Simulation summary

Crystal & Symmetry & Functional & Density [g/cm³] & Mean distance to the nearest neighbour [Å] & Lattice constant a [Å] & Lattice constant c [Å] & Mean distance from the Zn site to its 12 nearest neighbours [Å] \\
\hline
hexagonal ZnAl2B6 & #191 & r²SCAN & 3.942 & 1.941 & 5.220 & 3.288 & 2.403 \\